Computed values

compound, space group, system, method, remark, result
Ge3Si, Cmcm, "neutral Cu interstitial, 32-atom cell, Ge-rich", LAK, doubtful: it includes the strain energy of another functional's geometry, formation energy 2.3 eV
Cd₃SeTe₂(010) surface, "Cc, No. 9", 6.7 Å thick layer, SOGGA, -, ionization energy 5.2 eV